Simulation summary

We ran HSE06 on the (11-1) facet of monoclinic ordered AgTe0.5Se0.5S in Cc (top layer 0.5 Ag (out of AgSe), then S, from the bulk band edges) and found that its ionization potential is 5.79 eV.

When monoclinic CuGeS3 in P2_1/m is calculated with r2SCAN+rVV10, the layer spacing in the crystal is 4.61 Å and the shortest contact between layers is 3.07 Å.

When the (010) facet of monoclinic KHC2O4 in P2_1/c (top layer KO, then O) is calculated with r2SCAN+rVV10, the surface energy is 0.41 J/m2.

When the (11-20) facet of hexagonal CrBeCe3S7 in P6_3 (top layer Ce, then CeS2, 2 S, Ce and 2 S) is calculated with r2SCAN, the outer atoms move out from slab middle (Ce) is -0.44 Å.